According to r2SCAN+rVV10, AlCr2Te4 in Fd-3m has an occupied Te 5p band center relative to the Fermi level of -3.49 eV.